Calculated properties

crystal  space group  method  calculated bandgap [eV]  measured
monoclinic Ba3 Mo2 O9 Y1  No. 12  HSE06  1.2  -
orthorhombic Al1 Mg1 S4 Sc1  No. 74  HSE06  2.1  -
Sc2Te3  Immm  HSE06  0.6  -
hexagonal As1 Ra1  No. 189  r2SCAN+rVV10  0.3  -
hexagonal Cu1 Pt1  No. 187  r²SCAN  0.0  -
rhombohedral Cu15 Ni2 Sr2  No. 166  r²SCAN  0.0  -
Pd2SnTe  P-6m2  HSE06  0.0  -
tetragonal Cr1 Pd1 Rh6  No. 123  r²SCAN  0.0  -
tetragonal Ba1 Ge1 Li2 S4  No. 121  r²SCAN  2.6  band gap = 3.66 eV (tetragonal)
orthorhombic Ag1 Au10 Sr1  No. 47  r²SCAN  0.0  -
orthorhombic P2 S6 Ti1  No. 43  HSE06  2.3  -
orthorhombic Ag2 Br4 Pd1  No. 64  r2SCAN+rVV10  0.7  -